First-principles data

V6FeIr (Pm-3, #200), Mn atom occupying a Fe lattice site, 1 out of 4 | r2SCAN | near-Fermi-level density of states (DOS, window half-width ≈ 0.4 eV): 0.732 states/eV per atom
Rh7Ga (Fm-3m, #225), Si atom occupying a Ga lattice site, 1 out of 4 | rev-vdW-DF2 | near-Fermi-level density of states (DOS, window half-width ≈ 0.4 eV): 1.052 states/eV per atom
Hf2ZrNi4Ge2Si2 (Imm2) | AM05 | near-Fermi-level density of states (DOS, window half-width ≈ 0.4 eV): 0.392 states/eV per atom
Au4ZnGe (Fddd, #70) | PBEsol | near-Fermi-level density of states (DOS, window half-width ≈ 0.4 eV): 0.368 states/eV per atom
Ni2Ge (P63/mmc, #194), Mo atom occupying a Ge lattice site, 8.33% Mo-doped | r2SCAN+rVV10 | near-Fermi-level density of states (DOS, window half-width ≈ 0.4 eV): 0.580 states/eV per atom
Na2NiH4 (I4/mmm, #139), Zn atom occupying a Ni lattice site, 1 out of 9 | PBEsol | near-Fermi-level density of states (DOS, window half-width ≈ 0.4 eV): 0.153 states/eV per atom
Ti2WC2 (R3m, #160) | BEEF-vdW | near-Fermi-level density of states (DOS, window half-width ≈ 0.4 eV): 0.348 states/eV per atom
Nb5Se4 (I4/m, #87) | GFN1-xTB (tight binding) | near-Fermi-level density of states (DOS, window half-width ≈ 0.4 eV): 1.652 states/eV per atom
Ti2Co5Ag3 (P3m1, #156) | PBEsol | near-Fermi-level density of states (DOS, window half-width ≈ 0.4 eV): 1.030 states/eV per atom | spin polarization ratio near the Fermi energy: -45.56 % | highest spin moment of any atom: 1.702 Bohr magnetons
Sn4GeSi7 (P1, #1), Ga atom occupying a Sn lattice site (site 2 of 4), 1 out of 12 | LDA | near-Fermi-level density of states (DOS, window half-width ≈ 0.4 eV): 0.074 states/eV per atom
Ir3Ni4 (I4/mmm, #139), neutral N at an interstitial site, 35-atom simulation cell | HISS | near-Fermi-level density of states (DOS, window half-width ≈ 0.4 eV): 0.632 states/eV per atom
Ta2Mo2Se7Te (Pm), neutral Se-on-Mo antisite (next to 6 Se), 24-atom cell | r2SCAN+SOC | near-Fermi-level density of states (DOS, window half-width ≈ 0.4 eV): 0.455 states/eV per atom
Ti7VSi8 (Pmmm, #47) | optB86b-vdW | near-Fermi-level density of states (DOS, window half-width ≈ 0.4 eV): 0.658 states/eV per atom
Sc2Ru4GaAl (P4/mmm, #123) | HSE03 | near-Fermi-level density of states (DOS, window half-width ≈ 0.4 eV): 0.778 states/eV per atom
PtPdSi2 (P21/m, #11), Al atom occupying a Si lattice site (site 1 of 2), doped with 6.25% aluminum, biaxially strained by -2% in the ordered crystal's own (100) plane | PBEsol | near-Fermi-level density of states (DOS, window half-width ≈ 0.4 eV): 0.235 states/eV per atom
Pd2F5 (P-1), neutral Pd vacancy (site 2 of 2), 28-atom cell | mBEEF | near-Fermi-level density of states (DOS, window half-width ≈ 0.4 eV): 0.340 states/eV per atom
Sr2Au3Ga4Sb (C222, #21) | HSE06 | near-Fermi-level density of states (DOS, window half-width ≈ 0.4 eV): 0.327 states/eV per atom
Ta4Cr3C7 (R3, #146) | r2SCAN | near-Fermi-level density of states (DOS, window half-width ≈ 0.4 eV): 0.260 states/eV per atom | spin polarization ratio near the Fermi energy: 10.70 % | highest spin moment of any atom: 2.362 Bohr magnetons
Au2Zn3 (P-3m1, #164), Ni atom occupying an Au lattice site, 1 out of 18 | HSE06 | near-Fermi-level density of states (DOS, window half-width ≈ 0.4 eV): 0.318 states/eV per atom
CaY2ZrAs4 (P2/m, #10), Se atom occupying an As lattice site (next to 1 Ca, 3 Y and 2 Zr), 1 out of 16 | r2SCAN+D3(BJ)-ATM | near-Fermi-level density of states (DOS, window half-width ≈ 0.4 eV): 0.146 states/eV per atom
Sc3Cu2Zn3 (P-62m), Hg substituting for Zn, 1 in 9 | HSE06 | near-Fermi-level density of states (DOS, window half-width ≈ 0.4 eV): 0.614 states/eV per atom
LaScAl4 (C2/m, #12), neutral Sc vacancy, 36-atom simulation cell | PBEsol | near-Fermi-level density of states (DOS, window half-width ≈ 0.4 eV): 0.570 states/eV per atom
Sc3Rh2In3 (P-62m), Ir substituting for Rh, 1 in 6 | MS-PBEl | near-Fermi-level density of states (DOS, window half-width ≈ 0.4 eV): 0.591 states/eV per atom
EuZn (P4/mmm, #123), neutral Eu vacancy, 32-atom simulation cell | PBEsol | near-Fermi-level density of states (DOS, window half-width ≈ 0.4 eV): 2.634 states/eV per atom | spin polarization ratio near the Fermi energy: 3.37 % | total spin moment per cell: 6.947 Bohr magnetons | highest spin moment of any atom: 6.824 Bohr magnetons
ZrTiSe4 (P2/m, #10), Na atom occupying a Zr lattice site, 1 out of 4 | HSE06 | near-Fermi-level density of states (DOS, window half-width ≈ 0.4 eV): 0.207 states/eV per atom
Nb4Mo3Cr (P4/mmm, #123), Zr atom occupying a Nb lattice site (8-fold site), 1 out of 16 | r2SCAN | near-Fermi-level density of states (DOS, window half-width ≈ 0.4 eV): 0.836 states/eV per atom
MoFe2Al (Fm-3m, #225), Pb atom occupying a Mo lattice site, 1 out of 8 | LDA (remark: not the ground state) | near-Fermi-level density of states (DOS, window half-width ≈ 0.4 eV): 0.966 states/eV per atom | spin polarization ratio near the Fermi energy: 26.60 % | total spin moment per cell: 5.156 Bohr magnetons | highest spin moment of any atom: 0.482 Bohr magnetons
Ta5Mo (P-3m1, #164), W atom occupying a Mo lattice site, 1 out of 6 | BEEF-vdW | near-Fermi-level density of states (DOS, window half-width ≈ 0.4 eV): 1.126 states/eV per atom
IrAl3 (P63/mmc, #194), Bi atom occupying an Ir lattice site, 25% Bi-doped | MGGAC | near-Fermi-level density of states (DOS, window half-width ≈ 0.4 eV): 0.209 states/eV per atom
Sr3ZnN (R-3m, #166), Mg atom occupying a Zn lattice site, 1 out of 7 | HSEsol | near-Fermi-level density of states (DOS, window half-width ≈ 0.4 eV): 0.573 states/eV per atom
TiTaMo4 (Cmmm, #65), neutral Mo vacancy (site 2 of 2), 36-atom simulation cell | r2SCAN | near-Fermi-level density of states (DOS, window half-width ≈ 0.4 eV): 0.698 states/eV per atom
Hf3SnN2 (P63/mmc, #194) | mBEEF | near-Fermi-level density of states (DOS, window half-width ≈ 0.4 eV): 0.274 states/eV per atom